{"compound": "ThNAt", "space_group": "P4/nmm", "method": "optB86b-vdW", "electron band mass [mₑ]": 0.78}